DFT results

## InAs (indium arsenide), Cr in an interstitial position
DD-RSH-CAM results
nearest-neighbour distance d_NN of Cr (neighbour: As), charge +2: 2.58 Å
nearest-neighbour distance d_NN of Cr (neighbour: As), charge +1: 2.66 Å

## GaAs (gallium arsenide), Cr in an interstitial position
HSE results
remark: this charge state isn't settled
nearest-neighbour distance d_NN of Cr (neighbour: As), charge +1: 2.54 Å